{"formula": "O5RuW", "sg": "Amm2", "xc": "DFT (PBEsol)", "maximum first-shell O–neighbour separation r_max [angstrom]": 2.096}
{"formula": "ordered Cd0.5Zn0.5WO4", "sg": "P2", "case": "-1% isotropic strain within the (001) plane", "xc": "DFT (PBEsol)", "maximum first-shell O–neighbour separation r_max [angstrom]": 2.417, "strain component in the direction normal to (001) [%]": 0.883}
{"formula": "CrO4W", "sg": "Cmmm", "case": "uniaxially strained by +1.5% along [001]", "xc": "DFT (PBE)", "maximum first-shell O–neighbour separation r_max [angstrom]": 2.019, "mean strain normal to the load axis [%]": -0.439}
{"formula": "ordered Hf0.25Zr0.5Ti0.25O2", "sg": "P2", "case": "P = 1.5 GPa", "xc": "DFT (PBEsol)", "maximum first-shell O–neighbour separation r_max [angstrom]": 2.151, "volume change [%]": -0.797}
{"formula": "HfO5W", "sg": "Pm", "case": "+0.75% isotropic strain within the (100) plane", "xc": "DFT (PBE)", "maximum first-shell O–neighbour separation r_max [angstrom]": 2.164, "strain component in the direction normal to (100) [%]": -0.462}
{"formula": "Mg4O6SnZn", "sg": "P2/m", "case": "P = 6 GPa", "xc": "DFT (PBEsol)", "maximum first-shell O–neighbour separation r_max [angstrom]": 2.376, "volume change [%]": -3.821}
{"formula": "LiO4Ti3", "sg": "Cmmm", "xc": "r2SCAN meta-GGA", "maximum first-shell O–neighbour separation r_max [angstrom]": 2.152}
{"formula": "Ge3HfO8", "sg": "Immm", "case": "uniaxially strained by +0.75% along [010]", "xc": "DFT (PBEsol)", "maximum first-shell O–neighbour separation r_max [angstrom]": 2.040, "mean strain normal to the load axis [%]": -0.134}
{"formula": "SiO2", "sg": "Pna21", "case": "-0.8% uniaxial strain along [001]", "xc": "DFT (PBEsol)", "maximum first-shell O–neighbour separation r_max [angstrom]": 1.620, "mean strain normal to the load axis [%]": 0.009}
{"formula": "thenardite (sodium sulfate)", "case": "+1.5% isotropic strain within the (001) plane", "xc": "DFT (PBEsol)", "maximum first-shell O–neighbour separation r_max [angstrom]": 1.496, "strain component in the direction normal to (001) [%]": -0.619}
{"formula": "Cu5Na3O4", "sg": "Cm", "case": "-0.8% isotropic strain within the (001) plane", "xc": "DFT (PBEsol)", "maximum first-shell O–neighbour separation r_max [angstrom]": 1.859}
{"formula": "α-FeHO2", "case": "+1.5% isotropic strain within the (001) plane", "xc": "DFT (PBE)", "remark": "not the ground state", "maximum first-shell O–neighbour separation r_max [angstrom]": 1.997, "strain component in the direction normal to (001) [%]": -0.428}
{"formula": "ordered Ge0.25Si0.75O2", "sg": "C2", "case": "uniaxially strained by -1.2% along [010]", "xc": "DFT (PBEsol)", "maximum first-shell O–neighbour separation r_max [angstrom]": 1.743, "mean strain normal to the load axis [%]": 0.025}
{"formula": "O10Ta3V", "sg": "Pm", "case": "-3% isotropic strain within the (001) plane", "xc": "r2SCAN meta-GGA", "maximum first-shell O–neighbour separation r_max [angstrom]": 2.220, "strain component in the direction normal to (001) [%]": 2.507}
{"formula": "GeO6Si2", "sg": "C2", "case": "uniaxially strained by +1% along [010]", "xc": "DFT (PBE)", "maximum first-shell O–neighbour separation r_max [angstrom]": 1.755, "mean strain normal to the load axis [%]": -0.129}
{"formula": "ordered Sn0.5Ge0.25Si0.25O2", "sg": "Pmmm", "xc": "DFT (PBEsol)", "maximum first-shell O–neighbour separation r_max [angstrom]": 2.065}